Computed values

Within HSE12s, ScAu4As2 in P42/mnm is found to have a near-Fermi-level density of states (DOS, window half-width ≈ 0.4 eV) of 0.260 states/eV per atom.